Computed values

We ran DFT (r2SCAN) on the vacancy–boron complex (V_{N}–B_{Al}) in AlN (aluminum nitride) (total spin moment of 1 μB in the 0 charge state and 0 μB in the -1 charge state) (remark: a lower electronic state was found; such energies were too low in their lab check) and found that its Franck-Condon photoionization energy for electron release from charge -1 is 2.48 eV and its vertical PL energy, valence band hole captured by the defect at q = -1 is 2.42 eV.
We ran DFT (r2SCAN) on vanadium on the gallium site in β-gallium oxide in C2/m (Ga site with O coordination number 6 and average bond distance 2.00 Å, supercell moment 0 μB for charge +2, 1 μB for charge +1, metastable atomic arrangement for charge +2) (remark: the host also self-traps holes; such energies were too low in their lab check) and found that its E_abs for hole photoemission to the valence band from q = +2 (vertical) is 1.70 eV.
When Mg on Hf's site next to interstitial H in HfZrO4 in Pc (net spin 1 μB at charge 0 and 0 μB at charge -1, in a metastable form at charge -1) is calculated with hybrid DFT (HSE06) (remark: one charge is never the lowest (negative U); the host also self-traps holes; such energies were too low in their lab check), the E_abs for hole photoemission to the valence band from q = 0 (vertical) is 2.41 eV.
When zirconium on the aluminum site in α-alumina (total spin moment of 1 μB in the 0 charge state and 2 μB in the -1 charge state) is calculated with hybrid DFT (HSE06) (remark: such energies were too low in their lab check), the Franck-Condon photoionization energy for electron release from charge -1 is 1.88 eV and the vertical PL energy, valence band hole captured by the defect at q = -1 is 6.24 eV.
When manganese on the titanium site in anatase titanium dioxide in I4_1/amd (total spin moment of 4 μB in the -1 charge state and 5 μB in the -2 charge state) is calculated with hybrid DFT (HSE06) (remark: such energies were too low in their lab check), the Franck-Condon photoionization energy for electron release from charge -2 is 1.80 eV.
When copper on the silicon site in zinc-blende SiGe (chemically ordered alloy, total spin moment of 1 μ_B in the -2 charge state and 0 μ_B in the -3 charge state) is calculated with DD-r²SCAN (remark: such values missed their lab check), the Franck-Condon photoionization energy for electron release from charge -3 is 0.17 eV and the vertical PL energy, valence band hole captured by the defect at q = -3 is 0.93 eV.
We ran HISS on chlorine on the oxygen site in baddeleyite (zirconia) (oxygen site having 3 zirconium neighbours, mean distance 2.09 Å, excess of spin-up over spin-down worth 1 μB at charge +2 and 0 μB at charge +1) (remark: one charge is never the lowest (negative U); the host also self-traps holes; such values missed their lab check) and found that its E_abs for hole photoemission to the valence band from q = +2 (vertical) is 2.40 eV.
When the vacancy–silicon complex (V_{O}–Si_{Hf}) in monoclinic hafnium oxide in P2_1/c (O site with Hf coordination number 3 and average bond distance 2.08 Å, supercell moment 0 μB for charge -2, 1 μB for charge -3, metastable atomic arrangement for charge -2) is calculated with HISS (remark: it has rearranged away from the named sites; one charge is never the lowest (negative U); such values missed their lab check), the Franck-Condon photoionization energy for electron release from charge -3 is 2.23 eV.